DFT results

Crystal & Space group & Case & Method & Remark & Result \\
\hline
La2ScAg3 & P4/mmm & on the lattice of Ca2ScAg3 & r2SCAN meta-GGA & - & average nearest-neighbor distance 3.052 Å; ⟨d⟩ from the La site to its 14 NNs 3.390 Å \\
tetragonal ordered Rb0.5K1.5S & P-4m2, no. 115 & - & DFT (PBEsol) & - & CBM effective mass 0.35 m0 \\
hexagonal ZnInV4C2 & P-6m2, no. 187 & - & DFT (PBEsol) & without LO-TO splitting & highest Γ-point phonon frequency 723 cm-1 \\
rhombohedral AgPt3Ca2 & R-3m, no. 166 & using the Ca2Pt3Cu cell parameters & HSE06 hybrid DFT & - & calculated band-gap energy 0.00 eV \\